Simulation summary

Formula	Symmetry	Case	Method	Remark	Result
molybdenum (Mo)	#229	shear plane (001), shear direction [100], remaining stresses zero	r2SCAN	not checked against measurements	engineering shear strain γ_m corresponding to the stress maximum 24.5 %
CHCCC* dissociation to CHC* + C2* on Al3Ta(110)-Al	-	-	rev-vdW-DF2	not checked against measurements	reaction energy relative to isolated adsorbed species, without coadsorbate interactions 0.51 eV